Simulation summary

Compound; Space group; Case; Method; Remark; Result
CdHg3ZnTe5; Imm2, no. 44; -; Stillinger-Weber (force field); -; bulk modulus B 44 GPa
Ni3Si4(001) surface; C2/m, no. 12; 4.5 Å thick; MS-PBEl; doubtful: it includes the strain energy of another functional's geometry; γ_surf 1.75 J/m^2
RuFeP4; P2/m, no. 10; neutral ruthenium-on-iron antisite (Ru_Fe), 24-atom supercell, referenced to the pure elements; MACE-MPA-0+D3(BJ) (machine-learned potential); -; E_f 0.09 eV
HfCrSi(010) surface; Pnma, no. 62; 6.8 Å thick; MACE-MPA-0 (machine-learned potential); -; γ_surf 2.20 J/m^2
Sn2Cd6TeSSe6; Amm2, no. 38; -; HSE06; -; average DOS within approximately ±0.4 eV of the Fermi level 0.110 states/eV per atom
Ce3YAg8In4; Pm-3m, no. 221; -; PBEsol; -; "density 8.993 g/cm³; mean nearest-neighbour distance 2.994 Å; a-axis length 6.967 Å; mean Ce–neighbor distance (8 nearest neighbors) 3.032 Å; mean Y–neighbor distance (8 nearest neighbors) 2.972 Å"
BaPdNiO4; Imma, no. 74; -; WC; -; max. atomic spin moment ms 1.464 Bohr magnetons
La3Au8Al3; P-1, no. 2; neutral gold vacancy (V_Au) (site 4 of 4), simulation box of 28 atoms; HSE06; -; average DOS within approximately ±0.4 eV of the Fermi level 0.445 states/eV per atom
La2NiGa6(111) surface; Fm-3m, no. 225; 5.1 Å thick; r²SCAN; -; work function Φ 2.94 eV
In3GaAl3N7; Cm, no. 8; cadmium at the indium position (Cd_In) (site 1 of 3), 1 of 6 replaced; LDA; doubtful: the moment doesn't fit the electron count, so bands are partly filled on this k-mesh; "net spin magnetic moment per cell 0.536 Bohr magnetons; max. atomic spin moment ms 0.195 Bohr magnetons"
Pd4Cu(110) surface; I4/mmm, no. 139; 3.9 Å thick; HSE06; -; work function Φ 4.96 eV
InSnI3(110) surface; C2/m, no. 12; 4.3 Å thick; HSE06; -; calculated bandgap energy 3.21 eV
FeCoNi2; P-3m1; -; SevenNet-0 (machine-learned potential); -; lowest zone-center optical phonon frequency (negative if imaginary) 100.8 cm^-1
InGa6AlSb8; P1, no. 1; neutral antimony vacancy (V_Sb) (site 7 of 8), simulation box of 32 atoms; r²SCAN; -; "mean outward relaxation of the nearest neighbours around the defect -0.303 Å; maximum atomic displacement in the host lattice 1.296 Å"
MgTaRu2; Fm-3m, no. 225; -; r²SCAN; -; a-axis length 6.224 Å
Li2TlMnBr6; P-1, no. 2; neutral bromine vacancy (V_Br) (site 3 of 3), 30-atom supercell, referenced to the pure elements; PBEsol; -; E_f 1.04 eV
Cd7S2Se3Te2; Cm, no. 8; bismuth at the tellurium position (Bi_Te) (site 1 of 2), 1 of 6 replaced; PBEsol; -; substitution energy 1.68 eV
Ag2AlBSe4; I-4, no. 82; bromine at the selenium position (Br_Se), 1 of 16 replaced; WC; -; "net spin magnetic moment per cell 0.928 Bohr magnetons; max. atomic spin moment ms 0.110 Bohr magnetons"
InAlTe3; P21/c, no. 14; -; PBEsol; without LO-TO splitting; highest optical phonon frequency at Γ 333 cm^-1
V2MoPd; -; (110)-oriented slab, approximately 11 Å thick; HISS; -; average DOS within approximately ±0.2 eV of the Fermi level 0.565 states/eV per atom
MnFe5Co6; C2/m, no. 12; platinum at the cobalt position (Pt_Co) (next to 6 Fe and 2 Mn), 1 of 12 replaced; r²SCAN; -; "average DOS within approximately ±0.4 eV of the Fermi level 0.371 states/eV per atom; spin polarisation near the Fermi level -23.22 %; net spin magnetic moment per cell 57.65 Bohr magnetons; max. atomic spin moment ms 3.560 Bohr magnetons"
ordered Hf0.6Ti0.4C(010) surface; Immm, no. 71; 4.5 Å thick; r²SCAN; -; γ_surf 1.88 J/m^2
Ti2Ta; P6/mmm; (10-11) surface, 11.3 Å film; HSEsol; doubtful: it includes the strain energy of another functional's geometry; γ_surf 2.65 J/m^2
Ge4N4SO; Cm, no. 8; -; HSE06; -; "mean O–neighbor distance (2 nearest neighbors) 1.756 Å; mean S–neighbor distance (2 nearest neighbors) 2.192 Å"